| Formula | Symmetry | Theory | Remark | AuLi<sub>4</sub>–CuLi<sub>4</sub> mixing energy (I4/m endmembers as reference) [meV per atom] |
|---|---|---|---|---|
| Au<sub>3</sub>CuLi<sub>16</sub> | I4/m, tetragonal | hybrid DFT (HSE06) | doubtful: it includes the strain energy of another functional's geometry | 0.225 |
| AuCuLi<sub>8</sub> | I4<sub>1</sub>/a, tetragonal | MACE-MPA-0 (machine-learned potential) | - | -0.101 |